Crystal	Space group	Method	Calculated widest DOS gap near the Fermi level E_F [eV]	Calculated energy of the lowest unoccupied state relative to the highest occupied state [eV]	observed
ordered CdS0.6Te0.4	Cm, no. 8	DFT (r2SCAN)	0.280	0.280	CdS0.6Te0.4 (alloy): optical gap 1.54 eV (film, direct allowed transition, Tauc plot)